## atomic I adsorbed on Rh(111)
rev-vdW-DF2 results
minimum adsorbate–surface I–Rh distance: 2.66 angstrom

## gas-phase dissociation MgEt(NH2)⁻ → MgEt⁻ + NH2
ωB97M-V//ωB97X-D3(BJ) results
remark: not checked against measurements
0 K dissociation energy: 2.80 eV